DFT results

gaseous LaF3⁻, doublet, anion of: lanthanum trifluoride
functional: ωB97X-D3(BJ)
La–F interatomic distance (central atom to ligand): 2.202 Å
F-La-F bond angle: 109 degrees